At the PBE level, LuYAl2O6 (P4/mmm) shows a calculated band gap of 2.99 eV.
According to r2SCAN, TiSi<sub>2</sub>O<sub>6</sub> (C222, #21) (-0.8% axial strain in the [010] direction) has a calculated band gap of 4.63 eV.
According to WC, Zr<sub>2</sub>Ti<sub>2</sub>CN<sub>3</sub> (R-3m, #166) (+0.75% isotropic strain within the (0001) plane) has a calculated band gap of 0.00 eV.
According to GW (G0W0@PBE), OsGe (P2<sub>1</sub>3, #198) (remark: doubtful: the step to a band edge, which was taken from another method's bands, may not hold here) has a calculated band gap of 0.59 eV.
According to HSE06@PBE, Be<sub>3</sub>CdO<sub>4</sub> (Pm, #6) (+1.5% isotropic strain within the (001) plane) (remark: doubtful: the step to a band edge, which was taken from another method's bands, may not hold here) has a calculated band gap of 3.43 eV.
According to PBE0@PBE, BAlP<sub>2</sub> (P3m1, #156) has a calculated band gap of 1.73 eV.
According to HSE06@PBE, Sb<sub>4</sub>Ga<sub>3</sub>BN<sub>8</sub> (Pm, #6) has a calculated band gap of 1.32 eV.
At the revPBE level, LuYO<sub>3</sub> (P3m1, #156) shows a calculated band gap of 4.36 eV.